r²SCAN run on Ta2CoAl3 in P6_3/mmc, no. 194 finished: a-axis length = 5.072 Å, cell length c = 7.815 Å, D_calc = 9.573 g/cm³, average nearest-neighbor distance ⟨dNN⟩ = 2.578 Å
LDA run on PuSi (plutonium monosilicide) in F-43m, no. 216 (remark: not the ground state) finished: mean density of states in a window of roughly ±0.2 eV centred on EF = 5.478 states/eV per atom, Fermi velocity averaged over the Fermi surface = 0.727 10⁵ m/s, spin polarization around the Fermi energy = 81.96 %, highest spin moment of any atom = 4.870 Bohr magnetons
HSE run on Ni2Cu2InBi in P-6m2, no. 187 finished: theoretical E_gap = 0.00 eV
r2SCAN+D3(BJ)-ATM run on C2H2N2O in Pnma finished: theoretical min. direct gap = 4.295 eV
LDA run on IrGe4 in P3_121, no. 152 finished: theoretical E_gap = 0.00 eV
r²SCAN run on In6TaVO8 in Pmm2, no. 25, -0.8% biaxial strain in the (001) plane finished: cell volume per atom = 19.2 Å^3/atom
PET-OMat-S (machine-learned potential) run on Nb4ZnSnC2 in P-6m2, no. 187 finished: cell volume per atom = 15.5 Å^3/atom
rev-vdW-DF2 run on N (nitrogen) in P-1, no. 2, at 3 GPa finished: cell volume per atom = 15.0 Å^3/atom
r²SCAN run on K3Rb3H4Cl2 in C2, no. 5 (remark: doubtful) finished: harmonic mean of the directional hole effective masses = 2.707 m_0
SevenNet-l3i5 (machine-learned potential) run on Cd2STe in R3m, no. 160, R3m order with 38% unlike pairs finished: total energy with respect to the R3m configuration with 25% unlike-atom pairs = 1.049 meV per atom
r²SCAN run on CoNi5S8 in F-43m, no. 216, +2.4% uniaxial strain along [110], other dimensions held finished: mean density of states in a window of roughly ±0.4 eV centred on EF = 0.565 states/eV per atom, E(ε) − E(0) = 4.885 meV per atom, stress along the uniaxial loading direction (positive for tension) = 4.651 GPa
rev-vdW-DF2 run on Pb3P2O8 in C2/m, no. 12 (remark: doubtful: it relaxed to a cell whose proportions differ from the given one's by over 8%) finished: ΔEf = -2.04 eV/atom; vs experiment: Pb3P2O8 (C2/c): formation enthalpy -620.3 kcal/mol (single crystal, 298 K)